Simulation summary

| crystal | space group | case | method | theoretical gravimetric HBr release capacity [%] |
|---|---|---|---|---|
| (C2H6SBr)2(TeBr6) | P-1 | species: HBr, start: crystal | r²SCAN+D4 | 72.6 |